Simulation summary

* Pd2S3 (Pmmn): vdW-DF-cx vacuum potential step across an isolated monolayer 0.00 eV
* Zn2PtHf (Cmcm): r²SCAN shear elastic modulus 54 GPa, E 143 GPa
* Ag2CaO4 (I41/a): r²SCAN+U shear elastic modulus 49 GPa, E 129 GPa
* Mo3C2 (R-3c): r²SCAN formation energy per atom -0.1 eV/atom [observed: Mo3C2 (phase not stated): formation enthalpy -64 kJ/mol]